Compound & Symmetry & System & Functional & Remark & Result \\
\hline
HfVSb & I4/mmm & - & DFT-PBEsol & - & density of states N(E) averaged over approximately E$_F$ ± 0.2 eV 0.555 states/eV per atom; Hill shear modulus 45.07 GPa; Young's modulus (Voigt–Reuss–Hill average) 121.8 GPa; elastic modulus C$_{11}$ 157.2 GPa; elastic modulus C$_{12}$ 113.2 GPa; elastic modulus C$_{13}$ 114.5 GPa \\
TaNiGa & P$\bar{6}$2m & - & DFT-HSE06 & doubtful: it includes the strain energy of another functional's geometry & energy relative to the F$\bar{4}$3m phase 25.21 meV/atom \\
LuPo (lutetium polonide) & P6$_3$/mmc & - & HISS & - & softest optical mode frequency at q = 0 (negative if unstable) 71.79 cm-1 \\
Pb4CdTe5 & I4/mmm & - & DFT-HSE06 & - & calculated bandgap 0.7 eV \\
Sr$_4$Pd$_3$Sn & Pmm2 & - & DFT-PBEsol & - & V/N 29 Å3/atom \\
NbMoO$_5$ & Pmma & - & PET-MAD-S 1.6 (machine-learned potential) & without LO-TO splitting & top zone-centre optical mode 767 cm-1 \\
NbW$_2$S$_2$Se$_4$ & P3m1 & - & BEEF-vdW & - & heat of formation -0.7 eV atom⁻¹ \\
CsNa2SbSe4 & I-42m & - & MACE-MPA-0 (machine-learned potential) & - & softest optical mode frequency at q = 0 (negative if unstable) 37.80 cm-1 \\
Ca$_4$Au$_4$AsPBi$_2$ & P3m1 & - & SevenNet-0 (machine-learned potential) & - & softest optical mode frequency at q = 0 (negative if unstable) 26.23 cm-1 \\
ZrPt$_3$Se$_6$Te$_2$ & P3m1 & - & rev-vdW-DF2 & - & calculated bandgap 0.0 eV \\
KAg$_3$ZrSe$_2$S$_2$ & Cmm2 & - & DFT-PBEsol & - & directionally averaged hole effective mass (harmonic mean) 0.744 m_0 \\
trigonal AuCu$_2$Te$_6$ & P$\bar{3}$1m, trigonal & - & DFT-PBEsol & - & incompressibility 77 GPa \\
Sc$_6$GeTe$_3$Se$_2$ & C2/m & - & DFT-r2SCAN & - & density of states N(E) averaged over approximately E$_F$ ± 0.4 eV 0.517 states/eV per atom; Hill shear modulus 46.34 GPa; Young's modulus (Voigt–Reuss–Hill average) 114.9 GPa; ν$_{VRH}$ 0.240; longitudinal acoustic velocity (polycrystalline average) 5.051 km/s; v$_t$ (polycrystal) 2.956 km/s \\
SrNiSO6 & P312 & +1% biaxial strain in the (0001) plane, other dimensions held & DFT-HSE06 & - & calculated lowest direct bandgap 3.014 eV; ΔE vs. the undeformed cell 2.464 meV/atom; average of the two in-plane principal stresses (tension taken as positive) 3.881 GPa \\
MgAs4O8 & P-1 & - & DFT-HSE06 & - & calculated lowest direct bandgap 2.891 eV; median optical transition energy 8.876 eV \\
C$_{10}$H$_6$Tl$_2$F$_4$N$_4$ & C2/m & 3 GPa & DD-r2SCANH & - & calculated lowest direct bandgap 3.828 eV \\
rhombohedral BiAlO$_3$ & R3c & biaxially strained by -1% in the (10$\bar{1}$0) plane & DFT-PBEsol & doubtful & directionally averaged hole effective mass (harmonic mean) 1.354 m_0 \\
LiZn$_2$ScO$_4$ & Ama2 & - & DFT-PBEsol & - & V/N 12 Å3/atom \\
FeSeO & P2$_1$/c & - & DFT-PBEsol & - & calculated lowest direct bandgap 0.574 eV \\
VN$_2$S$_6$ & R3 & - & HSE06+D3(BJ) & doubtful: it includes the strain energy of another functional's geometry & heat of formation 0.1 eV atom⁻¹ \\
FeNb$_2$S$_6$ & Cm & [010] axis strained by +1.6%, remaining dimensions unchanged & DFT (LDA) & - & average electron effective mass 0.49 m_0 \\
W$_3$Co$_2$Cu$_3$ & P$\bar{6}$2m & - & MACE-MPA-0 (machine-learned potential) & - & elastic modulus C$_{44}$ 82.02 GPa; ν$_{VRH}$ 0.364; longitudinal acoustic velocity (polycrystalline average) 4.775 km/s; v$_t$ (polycrystal) 2.208 km/s; Θ$_D$ (elastic) 312.2 K \\
Ca$_3$Al$_3$Sn$_2$NbO$_{14}$ & P321 & - & DFT-HSE06 & - & V/N 13 Å3/atom \\
LiAgB$_2$S$_4$ & I$\bar{4}$ & - & PET-MAD-S 1.6 (machine-learned potential) & - & incompressibility 79 GPa \\